Crystal & Space group & Case & Method & Remark & Result \\
\hline
hexagonal SrP & P-62m & - & TASK & - & calculated band gap 1.35 eV \\
trigonal Al3N2Sb & P3m1 & - & TPSS & - & V/N 15.3 Å^3/atom \\
trigonal tin monocarbide & P3m1 & - & GGA-PBEsol & doubtful & mean electronic dielectric constant ε∞ 10.08; long-wavelength index of refraction (isotropic average) 3.175 \\
tetragonal HfZr3Ni2 & P4mm & - & HSE06 hybrid DFT & - & V/N 18.3 Å^3/atom \\
orthorhombic silver aluminum ditelluride & Pmn2_1 & (100) in-plane biaxial strain of +0.8% & r2SCAN meta-GGA & without LO-TO splitting & highest Γ-point phonon frequency 356 cm⁻¹ \\
Zn2Cd3SSe4 & Imm2 & - & r²SCANh & - & V/N 25.5 Å^3/atom \\
hexagonal In2N & P6_3mc & fixed Sc2N cell & HSE06 hybrid DFT & without LO-TO splitting & highest Γ-point phonon frequency 338 cm⁻¹ \\
cubic double perovskite strontium aluminum niobate & - & (110) in-plane biaxial strain of +1% & HSE06+BSE & - & lowest direct exciton binding energy 0.698 eV; refractive index at 589 nm including excitonic effects 2.197 \\
Au3Zn & P4/mmm & - & HSE06 hybrid DFT & - & calculated band gap 0.00 eV \\
tetragonal ZrCuAg2 & I-4m2 & - & r2SCAN meta-GGA & - & basal-plane ρλ 10.30 10⁻¹⁶ Ω m²; c-axis resistivity–mean free path product 10.04 10⁻¹⁶ Ω m² \\
orthorhombic NbPtSi & Pnma & - & r2SCAN meta-GGA & - & bulk modulus K 231 GPa \\
rhombohedral PdNiF6 & R-3 & - & r2SCAN meta-GGA & - & max. atomic spin moment ms 1.703 μ_B \\
rhombohedral Mg2Zn3Se5 & R3m & - & GGA-PBEsol & - & effective mass of electrons 0.12 m_e \\
Ni2AgIn & P4/mmm & - & SevenNet-l3i5 (machine-learned potential) & - & second-order elastic constant C44 59.78 GPa; polycrystalline Poisson's ratio ν (Hill average) 0.356; aggregate compressional wave velocity VP 4.330 km/s; vt (polycrystal) 2.050 km/s; θD from the mean sound velocity 278.2 K \\
TiSiC2 & P3m1 & -1% uniaxial strain along [0001] & GGA-PBEsol & - & strain energy per atom 0.437 meV atom⁻¹; σ (uniaxial, tension positive) -1.045 GPa \\
CdAu2Sn & Fm-3m & - & GGA-PBEsol & - & density of electronic states g(E) within roughly 0.2 eV on either side of the Fermi level 0.388 states/eV per atom; ⟨vF⟩ 11.04 10⁵ m/s; second-order elastic constant C11 91.46 GPa; second-order elastic constant C12 96.26 GPa; second-order elastic constant C44 -1.46 GPa; free-carrier plasma energy averaged over all directions 8.111 eV \\